Formula & Symmetry & Theory & B$_0$ [GPa] \\
\hline
trigonal AgCo$_3$Cu$_2$ & P3m1, No. 156 & PBEsol & 181 \\
monoclinic ordered Mg$_{0.25}$Cd$_{0.5}$Zn$_{0.25}$O & Cm, No. 8 & SevenNet-l3i5 (machine-learned potential) & 106 \\